Computed values

* Sb2SSeTe (R3m, #160): r2SCAN+D4 E_form -0.23 eV per atom
* W3MoTe8 (Pm): PBE+D3(BJ) E_form -0.12 eV per atom
* TaVN2 (Imm2, #44): MACE-MPA-0 (machine-learned potential) E_form -0.97 eV per atom
* Hf2NbCN2 (Pmm2, #25): PET-OMat-S (machine-learned potential) E_form -1.34 eV per atom